Calculated properties

At the r2SCAN level, ThCr2Si2-type SrCo2Si2 [I4/mmm] shows a position of the reflectivity dip of 420 nm and a reflectivity at the dip of 38 %.

According to r2SCAN+rVV10, SrCaPdAl [R3m] has a magnitude of the Ca quadrupole coupling constant of 0.421 MHz, a highest zero-field quadrupole resonance frequency of the Ca nuclei of 0.090 MHz, a Pd-site Vzz of 3.79 ×10²¹ V/m², an EFG asymmetry parameter η at the Pd site of 0.00, a magnitude of the Pd quadrupole coupling constant of 60.4 MHz and a highest zero-field quadrupole resonance frequency of the Pd nuclei of 18.1 MHz.

At the r2SCAN level, Sc4Au3Ge [R-3m, no. 166] shows a total DOS at the Fermi energy calculated with SOC of 0.52 per eV per atom.

According to r2SCAN, Zr6ON5 [C2/m, no. 12] has a L* of 93, a colour parameter a* of 0.00, a color parameter b* of 7 and a chroma in the CIE L*a*b* colour space of 7.